Compound & Functional & Remark & Cahill–Pohl κ_min at 300 K [W/(m·K)] & High-temperature limit of the Cahill-Pohl minimum thermal conductivity [W/(m·K)] & Longitudinal acoustic velocity [km/s] & Transverse sound velocity [km/s] \\
\hline
amorphous Al0.55Y0.4Zr0.05Ox & r2SCAN+rVV10 & a learned potential made the glass & 1.1 & 1.4 & 6.40 & 3.40 \\
amorphous In0.49Sn0.37Si0.14Ox & r2SCAN+rVV10 & a learned potential made the glass & 0.92 & 1.0 & 5.04 & 2.58 \\
amorphous Al0.48Ge0.4Zr0.12Ox & r2SCAN+rVV10 & a learned potential made the glass & 1.2 & 1.4 & 6.13 & 3.43 \\
amorphous In0.51Zn0.22Sn0.18Hf0.09Ox & r2SCAN+rVV10 & a learned potential made the glass & 0.88 & 0.97 & 4.73 & 2.43 \\
amorphous As39Sb16Ge8Te37 & r2SCAN+rVV10 & a learned potential made the glass; its conductivities tend to be high & 0.29 & 0.29 & 2.46 & 1.33 \\
amorphous Hf54Al23Sr23 oxynitride with 50% N & r2SCAN+rVV10 & a learned potential made the glass & 0.85 & 0.93 & 4.79 & 2.52 \\
amorphous Lu48Zr45Ta7 oxide & r2SCAN+rVV10 & a learned potential made the glass & 0.89 & 0.98 & 4.85 & 2.55 \\
amorphous titanium tellurium oxide (Ti/(Ti+Te) = 0.1) & r2SCAN+rVV10 & a learned potential made the glass & 0.57 & 0.60 & 3.16 & 1.80 \\
amorphous Hf-Zr-O-N (cation ratio Hf:Zr = 53:47, N/(N+O) = 0.25) & r2SCAN+rVV10 & a learned potential made the glass & 0.94 & 1.1 & 5.07 & 2.63 \\
amorphous La0.41Zr0.3Ta0.29Ox & r2SCAN+rVV10 & a learned potential made the glass & 0.84 & 0.92 & 4.74 & 2.43 \\
amorphous Ge–Te–Se (20 at.% Ge, 32 at.% Te and 48 at.% Se) & r2SCAN+rVV10 & a learned potential made the glass; its conductivities tend to be high & 0.23 & 0.24 & 2.09 & 1.14 \\
amorphous Hf0.62Sc0.38Ox & r2SCAN+rVV10 & a learned potential made the glass & 0.99 & 1.1 & 5.21 & 2.72 \\